| Compound | Space group | System | Theory | Remark | ΔE_sub [eV] |
|---|---|---|---|---|---|
| rhombohedral NbSiC2 | R3m, No. 160 | In substitutional on Si (InSi), 1 in 7 | DFT-PBEsol | - | 1.5 |
| GeSb2S2Te2 | R3m | Sn substituting for Ge, 1 in 4 | rev-vdW-DF2 | - | -0.3 |
| tetragonal Hg3SeTe2 | I-4m2, No. 119 | As substitutional on Se (AsSe), 1 in 5 | PET-OMat-S (machine-learned potential) | - | 0.9 |
| monoclinic YNbO4 | P2/c, No. 13 | N substitutional on O (NO) (4-fold site), 1 in 16 | DFT-PBEsol | doubtful: it includes the strain energy of another functional's geometry | 4.8 |
| trigonal TaSiC2 | P3m1, No. 156 | In substitutional on Si (InSi) (site 2 of 3), 1 in 12 | PET-MAD-S 1.6 (machine-learned potential) | - | 2.5 |
| LuYO3 | P3m1 | Sc substituting for Lu, 1 in 6 | WC | doubtful: it includes the strain energy of another functional's geometry | 0.6 |
| cubic Si3N4 | - | In substitutional on Si (InSi) (6-fold site), 1 in 12 | PBE+D3 | doubtful: it includes the strain energy of another functional's geometry | 6.8 |
| tetragonal RuIrO4 | P-421m, No. 113 | Bi substitutional on Ru (BiRu), 1 in 4 | MACE-MPA-0 (machine-learned potential) | - | 0.9 |
| orthorhombic ordered WGe0.25Si1.75 | Amm2, No. 38 | Zn substitutional on Si (ZnSi) (site 3 of 5), 1 in 14 | DFT-PBE | - | 0.9 |
| rhombohedral Ga4PbSi | R3m, No. 160 | Cd substitutional on Pb (CdPb), 1 in 4 | DFT-PBEsol | - | -0.1 |
| ZnAl2O4 | I41/amd | In substituting for Zn, 1 in 4 | MACE-MPA-0 (machine-learned potential) | - | 1.5 |
| cubic Hf4CoIr3Sb4 | P-43m, No. 215 | Bi substitutional on Sb (BiSb), 1 in 8 | PET-OMAD-S (machine-learned potential) | - | 1.0 |
| trigonal ordered Sn0.25Si1.25Ge0.5C | P3m1, No. 156 | As substitutional on C (AsC) (site 4 of 4), 1 in 12 | DFT-PBE | - | 0.2 |
| monoclinic PtPdGeSi | P21/m, No. 11 | Sb substitutional on Ge (SbGe), 1 in 8 | r2SCAN+rVV10 | doubtful: it includes the strain energy of another functional's geometry | 0.7 |
| defect chalcopyrite CdIn2Te4 | I-4, No. 82 | Ga substitutional on Cd (GaCd), 1 in 5 | MACE-MPA-0 (machine-learned potential) | - | 0.4 |
| trigonal Cd2HgF6 | P-3m1, No. 164 | In substitutional on Cd (InCd), 1 in 8 | DFT-r2SCAN | - | -0.9 |